1. TaNbBi2 (Pmm2, orthorhombic): r²SCAN lowest optical phonon at the zone centre (negative if imaginary) 39.32 cm⁻¹
2. BaMgIn3 (I-4m2, tetragonal): MACE-MPA-0 (machine-learned potential) volume 30.2 Å³/atom
3. Pb3S2Se (C2/c, monoclinic), (001) biaxial strain, ε = -2.4%: r²SCAN computed smallest direct gap 0.544 eV
4. YPd2Al (P63/mmc), at 6 GPa: HSE06 density of states within about 0.2 eV of the Fermi level 0.449 states/eV per atom
5. La2AgF8 (C2/m, monoclinic): HSE12 computed band gap 0.00 eV
6. HgRh2NiC (P4/mmm, tetragonal): MACE-MPA-0 (machine-learned potential) lowest optical phonon at the zone centre (negative if imaginary) 91.77 cm⁻¹
7. HfCo2Al (I4/mmm): HSEsol volume 13.3 Å³/atom
8. TeBiI (P3m1): r2SCAN+D3(BJ) volume 38.6 Å³/atom
9. Ti2Ag (I4/mmm, tetragonal), -1% uniaxial strain parallel to [001]: r²SCAN mean transverse strain 0.436 %
10. MgSn5 (R32, rhombohedral): HISS computed band gap 0.00 eV
11. SnIn2S2Te2 (R3m, rhombohedral): vdW-DF3-opt2 density of states within about 0.2 eV of the Fermi level 0.280 states/eV per atom
12. GeSn9 (R3m, rhombohedral): HISS density of states within about 0.2 eV of the Fermi level 0.032 states/eV per atom
13. SrHSCl (P63mc, hexagonal): PBEsol volume 26.3 Å³/atom
14. MgAl2SnO6 (R3, rhombohedral): MACE-MPA-0 (machine-learned potential) formation energy -2.66 eV/atom
15. IrSn2 (Fm-3m, cubic): r2SCAN+rVV10 density of states within about 0.2 eV of the Fermi level 0.392 states/eV per atom, mean Fermi velocity 8.237 10⁵ m/s, Drude plasma energy (mean over directions) 5.990 eV, resistivity times mean free path, ρλ (mean over directions) 12.29 10⁻¹⁶ Ω m²
16. InGeAsS (P3m1, trigonal): r2SCAN+D3(BJ) computed band gap 0.83 eV
17. Ga2PAs (P3m1, trigonal): PET-OMAD-S (machine-learned potential) volume 21.4 Å³/atom
18. TiNiCuAl (F-43m, cubic), (001) biaxial strain, ε = +1%: PBEsol (remark: without LO-TO splitting) highest zone-center phonon frequency 320 cm-1
19. WAl2Cu (P4/mmm, tetragonal): PET-OMat-S (machine-learned potential) volume 14.4 Å³/atom
20. CdMg3S3Se (Pmm2): r²SCAN mean electron effective mass 0.25 m_e
21. HfZr2Pt3Sn3 (Amm2, orthorhombic): r²SCAN density of states within about 0.2 eV of the Fermi level 0.484 states/eV per atom
22. CsRbH4N2 (Pm): rMS-RPBEl (remark: doubtful) hole mass (harmonic mean over directions) 1.896 m_e
23. InAlSTe (Pm), -1% biaxial strain in the (001) plane: HSE06 computed band gap 1.09 eV
24. Ga2Al4P3As3 (Pmm2): PBEsol (remark: doubtful) mean electron effective mass 0.33 m_e